Formula, Symmetry, System, Theory, Remark, Result
rhombohedral ScTi2W3C6, "R3m, rhombohedral", -, r²SCAN, -, crystallographic density Dx 10.13 g/cm3; energy relative to competing phases 24 meV atom⁻¹; E_coh per atom 7.46 eV atom⁻¹; Fermi-level density of states 0.22 per eV per atom
tetragonal CoGa4Al, "I4/mcm, tetragonal", -, r²SCAN, -, net spin moment 0.00 μB/atom
monoclinic Sb4O4BrF3, "Pm, monoclinic", -, r²SCAN+rVV10, -, volume 18.5 Å³/atom
rhombohedral Ti7N6, "R-3, rhombohedral", spin-orbit: if heavy, r²SCAN, -, "ω_log (r2SCAN, with any SOC correction) 39.2 meV; defect-free London length λL calculated with r2SCAN, including the spin-orbit correction if any 67 nm; r2SCAN superconducting coherence length in the clean limit, including any spin-orbit correction 477 nm; electron–phonon coupling constant times mean square phonon energy (r2SCAN, including any spin–orbit correction) 889 meV²"
trigonal Sc2SCl2, "P-31m, trigonal", -, r²SCAN, -, computed band-gap energy 0.00 eV
rhombohedral ordered W0.5Mo0.5O3, "R-3, rhombohedral", -, "r²SCAN+U, of the electrons alone, at long wavelengths", -, birefringence 0.077; refractive index (RI) 2.980
TmHf3B8, P6/mmm, -, r²SCAN, -, volume 10.2 Å³/atom
orthorhombic BeGaBO4, "I2_12_12_1, orthorhombic", (011) slab, r²SCAN, -, ionisation energy 6.39 eV
ZrNbN, P4/nmm, -, r²SCAN, -, K0 208 GPa
orthorhombic Cs2TlSb3As4, "P2_12_12_1, orthorhombic", (210) slab, r²SCAN+rVV10, perhaps lowered by a distortion, surface formation energy 0.25 J/m2
ScVC2, P63/mmc, spin-orbit: if heavy, r²SCAN, -, "electrical resistivity of a square nanowire 8 nm wide at 300 K (r2SCAN, with any SOC correction) 20.5 micro-ohm cm"
cubic Bi2Si2O7, "Fd-3m, cubic", -, HSE06, without LO-TO splitting, highest optical phonon frequency at Γ 710 cm⁻¹
monoclinic PbBiMnO4, "Pc, monoclinic", -, Boltzmann equation in r²SCAN+U, -, "relative contribution of phonon coherences to the lattice thermal conductivity at 300 K (BTE, r2SCAN+U) 51.42 %; r2SCAN+U BTE mode-averaged phonon linewidth normalized by frequency at 300 K 7.22 %"
monoclinic silver metaborate (AgBO2), "Cc, monoclinic", -, r²SCAN, -, computed band-gap energy 1.69 eV
orthorhombic nitryl fluoride (NO2F), "Aea2, orthorhombic", -, HSE06, -, computed direct band gap 6.86 eV
monoclinic Tl2PtI6, "P2_1/c, monoclinic", -, r²SCAN+rVV10, -, modulus of rigidity (G) 7 GPa; E 18 GPa